LAK ΔSCF on r²SCAN geometries predicts that a Ga atom (with a share of the trapped electrons; neighbours O at 1.91, 1.99, 2.05 and 2.06 Å; nearest metal Ga at 2.51 Å; 1.42 Å from the defect) at an O vacancy (charge 0; the missing O was bonded to 3 Ga; nearest metals Ga at 1.4 Å, Ga at 1.6 Å, Ga at 2.1 Å, Ga at 2.8 Å and Ga at 3.4 Å) in amorphous mixed oxide of indium, gallium and zinc in the atomic proportions 1:4:1 (remark: not checked against measurements; a learned potential made the glass) has a Ga 2p XPS binding energy shift vs. the mean over Ga atoms in the defect-free film of -0.41 eV.
HSE06 on r²SCAN geometries gives 1.0×10²¹ cm⁻³ Bi-doped SiC (polytype 4H, P63mc, Si-site dopant fraction 2.08%) (uncharged dopants in a regular array, each on a quasi-cubic site next to 4 carbon atoms, r2SCAN lattice as before doping, 3m symmetry at the dopant, SOC ignored) (remark: not checked against measurements; another form is close in energy, and other methods may prefer it) a dopant-induced energy shift of the lowest level arising from conduction-band-edge splitting in the majority-spin channel of -0.768 eV, a fraction of the majority-spin conduction-band-edge spectral weight in the lowest of its split levels of 10 %, a doping-induced shift of the second-lowest sublevel of the split conduction band edge (majority spin) of -0.071 eV, a spectral weight of the second-lowest level into which the conduction band edge splits (majority spin) of 64 %, a shift on doping of the third-lowest level into which the conduction band edge splits (majority spin) of 0.039 eV and a spectral weight of the third-lowest level into which the conduction band edge splits (majority spin) of 18 %.
PBEsol on r²SCAN geometries gives an Li atom inserted into amorphous In2O3 (EF = Eg/2 above the VBM) (remark: not checked against measurements; a learned potential made the glass) a stable charge state q of 1 e.
ωB97X-D3(BJ) gives gaseous CuCp(OH2) (name: aqua(cyclopentadienyl)copper) a distance from the Cu centre to the nearest ligand C atom of 2.210 Å, a maximum centre-to-ligand Cu–C distance of 2.224 Å, a copper–oxygen distance of 2.026 Å and a ∠(Cp_cent–Cu–O) of 178 deg.